First-principles data

CdAg2SiSe3Te [Cm], at a pressure of 0.5 GPa by GGA-PBEsol → modulus of rigidity (Hill average) 14.68 GPa, Hill Young's modulus EH 40.28 GPa, isotropic Poisson ratio (VRH) 0.372, longitudinal wave speed cL in a polycrystal 3.542 km s⁻¹, transverse elastic wave velocity in the polycrystal 1.598 km s⁻¹
Sc2Nb2O7 [Fd-3m] by MACE-MPA-0 (machine-learned potential) → modulus of rigidity (Hill average) 66.64 GPa, Hill Young's modulus EH 179.2 GPa, elastic stiffness c11 369.9 GPa, elastic stiffness c12 103.2 GPa, elastic stiffness c44 40.22 GPa, isotropic Poisson ratio (VRH) 0.345